r2SCAN predicts that ZrPdCuAl in F-43m (remark: metallic, and in good metals electrons carry most of the heat) has an electronic thermal conductivity by Wiedemann Franz at 300 K of 17 W/(m K), a bulk over shear modulus of 3.85, a longitudinal sound speed of 5.19 km/s, a transverse sound speed of 2.28 km/s, a mean sound speed of 2.57 km/s, a Debye temperature of 305 K and a minimum lattice thermal conductivity of 0.86 W/(m K). r2SCAN+U predicts that triclinic potassium manganese(II) phosphate (KMnPO₄) in #2 has an elastic constant (C11) of 73.5 GPa, an elastic constant (C12) of 26.3 GPa, an elastic constant (C13) of 15.7 GPa, an elastic constant (C22) of 66.9 GPa, an elastic constant (C23) of 26.1 GPa and an elastic constant (C33) of 40.4 GPa. r2SCAN+rVV10 predicts that tetragonal Ag1 Al1 Si1 Te4 in #82 has a shear modulus of 19.1 GPa, a Young's modulus of 48.6 GPa, a Poisson ratio of 0.27, a density of 5.26 g/cm³, a hydrostatic bulk modulus of 35.0 GPa and a universal anisotropy index of 0.96. r2SCAN+rVV10 predicts that monoclinic Cd1 Cs1 S3 Sb1 in #11 has an energy above hull of 59 meV/atom, a cohesive energy of 3.16 eV/atom, a density of 4.11 g/cm³ and a formation energy with spin-orbit coupling of -0.795 eV/atom. HSE06 predicts that orthorhombic La1 Mn1 Rb1 S3 in #63 has a theoretical least direct gap of 3.09 eV. r2SCAN gives cubic Pd1 Rh1 Ti1 Zn1 in #216 a states at the Fermi level per eV per atom of its element (Ti 3d) of 1.21, a states at the Fermi level per eV per atom of its element (Rh 4d) of 0.62, a states at the Fermi level per eV per atom of its element (Pd 4d) of 0.49 and a states at the Fermi level per eV per atom of its element (Zn 3d) of 0.011. r2SCAN predicts that tetragonal Ca2 Ge4 Pd3 Sn1 in #115 has an interband ε2 (3 eV) of 12 and an interband ε2 (5 eV) of 7.2. r2SCAN predicts that CaNb2O6 in Pbam has a quadrupole coupling size (Nb) of 41.6 MHz and a highest NQR line (Nb) of 6.56 MHz. HSE06 gives Cs2EuBr4 in I4/mmm a theoretical band gap of 2.98 eV. r2SCAN gives rhombohedral Ag4 Al2 La1 Mg1 in #166 an interband ε2 (0.5 eV) of 74, an interband ε2 (0.75 eV) of 59, an interband ε2 (1 eV) of 36, an interband ε2 (1.25 eV) of 25, an interband ε2 (1.5 eV) of 16 and an interband ε2 (2 eV) of 11. r2SCAN+rVV10 gives orthorhombic Cs1 Hg1 Na1 Se2 in #67 a bulk modulus of 18 GPa. r2SCAN gives tetragonal Ga2 Pt1 Rh1 Sr1 in #119 an elastic constant (C11) of 151 GPa, an elastic constant (C12) of 68.2 GPa, an elastic constant (C13) of 60.3 GPa, an elastic constant (C33) of 116 GPa, an elastic constant (C44) of 51.5 GPa and an elastic constant (C66) of 64.6 GPa.